Compound, Symmetry, Method, E_form [eV per atom]
Sc2BiSe (scandium bismuth selenide), R-3m, r2SCAN meta-GGA, -1.29
KVSi2O6, C2/c, r²SCAN+U, -2.84
Cu23VO24 (copper vanadium oxide), P-1, r²SCAN+U, -0.85
ScInO3, R-3, r2SCAN meta-GGA, -2.82
Mg2Pt5Ge (magnesium platinum germanide), Pbam, r2SCAN meta-GGA, -0.74
Ag8PtIn7Te8Se8, P1, r²SCAN+rVV10, -0.33
HfNb2Mo intermetallic, Immm, r2SCAN meta-GGA, -0.06
LaMg10Pd2 intermetallic, Fmmm, r2SCAN meta-GGA, -0.28
Mg2HgCdS4 (magnesium mercury cadmium sulfide), I-42m, r²SCAN+rVV10, -1.06
In24V7PO56, Fmm2, r2SCAN meta-GGA, -2.01
Ag2GeSe2S, Cmc21, r2SCAN meta-GGA, -0.25
Zn2C8O8N12H20BrCl3, P1, HSE06+D3, -0.70